- LiRuS3 [R-3, No. 148]: DFT-PBEsol formation energy per atom -0.5 eV atom⁻¹